Calculated properties

Within r²SCAN+rVV10, Rb2CrMnAs2 (#49) is found to have a D_calc of 4.54 g/cm³, an energy relative to competing phases of 23 meV per atom, a cohesive energy (E_coh) of 3.00 eV/atom and a density of states at the Fermi level of 0.33 per eV per atom. Within DFT (r2SCAN), Rb3HgClF4 (P4/mmm) is found to have a D_calc of 4.37 g/cm³ and a cohesive energy (E_coh) of 3.17 eV/atom.